Q: What does r²SCAN give for the (11$\bar{2}$0) rhombohedral RbSbF$_{6}$ surface in R$\bar{3}$ (15.5 Å film)?
A: The electron affinity is 3.96 eV.